## intermetallic La2Ir4CuGa3 (P-4m2, No. 115)
r²SCAN results
DOS at EF with SOC: 0.38 per eV per atom

## hafnium zinc phosphide (Hf2ZnP) (P21/m, No. 11)
r²SCAN results
DOS at EF with SOC: 0.46 per eV per atom
cohesive energy including spin-orbit coupling: 5.06 eV per atom

## intermetallic Pd2PtAu8 (C2/m, No. 12)
r²SCAN results
DOS at EF with SOC: 0.31 per eV per atom

## NiSbO4 (I41md, No. 109)
r2SCAN+U results
DOS at EF with SOC: 0.03 per eV per atom

## gallium protactinium telluride (GaPaTe) (I4/mmm, No. 139)
r2SCAN+rVV10 results
DOS at EF with SOC: 0.86 per eV per atom

## intermetallic Sc4Ir2PdZn (R-3m, No. 166)
r²SCAN results
DOS at EF with SOC: 0.54 per eV per atom

## Pt6AuZn (P4/mmm)
r²SCAN results
DOS at EF with SOC: 0.82 per eV per atom

## dysprosium osmium boride (DyOsB2) (Pnma, No. 62)
r²SCAN results
DOS at EF with SOC: 0.31 per eV per atom

## uranium nickel platinum silicide (U2Ni3PtSi4) (P-4m2, No. 115)
r²SCAN results
DOS at EF with SOC: 0.67 per eV per atom

## lanthanum rhodium palladium antimonide (La2Rh3PdSb4) (P-4m2, No. 115)
r²SCAN results
DOS at EF with SOC: 0.58 per eV per atom

## intermetallic LiCuAu2 (P4/mmm, No. 123)
r²SCAN results
DOS at EF with SOC: 0.26 per eV per atom

## intermetallic La2RhSn6 (Amm2, No. 38)
r²SCAN results
DOS at EF with SOC: 0.45 per eV per atom

## intermetallic InSn3 (I4/mmm, No. 139)
r²SCAN results
DOS at EF with SOC: 0.43 per eV per atom

## intermetallic CaPtCd2 (Pnma, No. 62)
r²SCAN results
DOS at EF with SOC: 0.45 per eV per atom

## intermetallic YPd8Au2 (C2/m, No. 12)
r²SCAN results
DOS at EF with SOC: 0.65 per eV per atom

## intermetallic La2Rh2Au (P4/mbm, No. 127)
r²SCAN results
DOS at EF with SOC: 0.62 per eV per atom